Calculated properties

Within r2SCAN, a Zn atom (bonded to 4 O; 3.57 Å from the defect) at an O vacancy holding one H (charge -1; as H on metal; the missing O was bonded to 1 In, 1 Ga and 1 Zn; nearest metals In at 1.5 Å, Ga at 1.6 Å, Ga at 2.6 Å, Ga at 3.5 Å and Ga at 3.6 Å) in InGaZnO₄ in the amorphous state (remark: not checked against measurements; a learned potential made the glass; the structure isn't a minimum in HSE06; metals trap two of the electrons, and in HSE06 such forms are almost never as stable as charge +1; without the cell's charged background, about 0.2 eV higher per unit of positive charge; with the core hole its sign may differ) is found to have an initial-state Zn 1s binding-energy shift (relative to its element's mean in the defect-free film) of -0.12 eV and an initial-state Zn 1s binding-energy shift (relative to the same atom without the defect) of -0.12 eV.